First-principles data

The etch step CH3F(g) → CH3 (on 1 P) + F (on 1 In) (CH3F breaking its C-F bond) on unpassivated InP(110) surface (1.47 nm² surface cell) was studied in rev-vdW-DF2//r2SCAN+rVV10 (remark: not checked against measurements), where its adsorption energy of the unreacted molecule (negative = exothermic) equals -0.36 eV and its ΔE_rxn (separated reactants → product) equals -1.47 eV.
W on Sn's site in rutile SnO2 in P42/mnm (charge +2) was studied in HSE06 (partly with r2SCAN force constants) + T-matrix (remark: not checked against measurements; the defect's scattering is probably a little low; a charged defect's resonance can depend on the cell's size; the change in the bonds probably reaches beyond the atoms calculated), where its f_res,min from the phonon scattering phase shifts, sharp or broad resonance equals 2.2 THz.
the NiSi2/Al0.67Sc0.33N/NiSi2 stack in short circuit ((0001)-oriented wurtzite film, Si-terminated (111) electrodes) (8 cation planes thick, ordered alloy with zigzag chains of the rarer cation, fluorite-type NiSi2 strained to fit the film, abrupt single-domain model, polarized from bottom to top, with one N vacancy in the outermost layer at the top interface, one per 83 Å², neutral cell) was studied in RPBE on r2SCAN+rVV10 geometries (remark: not checked against measurements; includes a slide or shear of the stack), where its uncorrected E_vac relative to N2 at 0 K equals 3.06 eV.
Within HSE06 hybrid DFT, H interstitial near the amorphous HfO2/amorphous Al2O3 interface (on the a-HfO2 side, 2.7 Å from interface 1, bonds: 1 O at charge +1, 2 Hf at charge -1) (remark: one site in one model; includes a wider rearrangement of the stack; the H stays a proton, with its electrons on the stack's own atoms; its depth differs with its charge; this method missed its lab check) is found to have an effective Hubbard correlation energy U of the defect at charge 0 of -2.81 eV.
The W_Ge defect in diamond-cubic Ge (total magnetic moment 2 μB for q = 0 and 1 μB for q = -1) was studied in DD-r2SCAN (remark: the spin is unsure; such values missed their lab check), where its structural relaxation energy of the q = 0 state from the atomic positions of the q = -1 state equals 0.06 eV, its Huang–Rhys factor on the q = 0 potential energy surface, starting from the q = -1 structure equals 2.9, its accepting-mode phonon energy ħΩ for charge state 0, along the 0/-1 configuration coordinate equals 20 meV, its structural relaxation energy of the q = -1 state from the atomic positions of the q = 0 state equals 0.06 eV, its Huang–Rhys factor on the q = -1 potential energy surface, starting from the q = 0 structure equals 2.9 and its accepting-mode phonon energy ħΩ for charge state -1, along the 0/-1 configuration coordinate equals 20 meV.
The reaction O-H* + Sn(tBu)(NMe2)3 → O-Sn(tBu)(NMe2)2* + HNMe2 (first ligand exchange) on hydroxylated α-Al2O3(0001), with 15.3 bridging OH per nm² (1.37 nm² supercell) was studied in r2SCAN+rVV10 (remark: other bonds change too), where its new Sn-O bond length in the product equals 1.98 Å.
Within r2SCAN+rVV10, cubic rocksalt (B1) AlN with lithium and hafnium substituting 2.08% and 4.17% of the cations, respectively (fully relaxed Al45Hf2LiN48 supercell, one special quasi-random structure) is found to have a volume/cation of 16.85 Å³.
HCOOH* → HCOO* + H* on acac-precovered Ir(111) (1.9 acac/nm²) (1.61 nm² cell, acac: acetylacetonate) was studied in RPBE//rev-vdW-DF2 (remark: the clean surface's cell may differ in width), where its transition-state destabilisation relative to the clean surface, both energies referenced to the gas (positive = less stable) equals -0.10 eV.
The O_As–V_Al center in zinc-blende AlAs in F-43m, No. 216 (most favourable atomic arrangement for each defect charge) was studied in HSE06 hybrid DFT (remark: it may have changed its form; not checked against measurements), where its formation energy relative to the unstrained crystal at -2% biaxial strain in the (001) plane, most stable orientation, defect charge -1, Fermi energy at the valence band edge equals -542 meV.
Within BEEF-vdW on rev-vdW-DF2 geometries, an ordered monolayer of C6H6O (R-OH → RO* + ½ H2, R = phenyl) on bare Rh(111) (4.6 molecules per nm², 2 per cell) (remark: not checked against measurements) is found to have a ΔE_rxn per molecule (vs uncoated surface + gas, negative if favourable) of 0.02 eV and a work function of the bare surface of 5.36 eV.
Within r2SCAN meta-GGA, B at the fcc Cu Σ19(331)[1-10] symmetric tilt grain boundary (A = 1.11 nm² per solute) (remark: not checked against measurements) is found to have an energy change on moving the solute from an interstitial site in bulk Cu to its most stable site on either fracture surface of -0.71 eV.
surface-bound Ni(CH3C(O)CHC(CH2)O) on NiAl (100), Al-terminated was studied in rev-vdW-DF2, where its minimum adsorbate–surface Ni–Al distance equals 2.32 Å, its shortest bond between an Ni atom of the adsorbate and an Ni atom of the surface equals 2.73 Å, its minimum adsorbate–surface C–Al distance equals 2.16 Å, its minimum adsorbate–surface O–Al distance equals 1.86 Å, its length of the Ni–C bond in the adsorbed state equals 2.18 Å and its longest intra-adsorbate C-C bond length equals 1.53 Å.